TaN (P-62m) / MACE-MPA-0 (machine-learned potential) / E_form -1.04 eV/atom [measured: TaN (phase not stated): formation enthalpy = -58.2 kcal/mol (298 K)]
TaNb2BiO10 (Amm2), Mo substituting for Nb (site 1 of 2), 1 in 4 / HSE06 / total spin magnetic moment of the cell 1 μ_B / maximum local spin moment 0.154 μ_B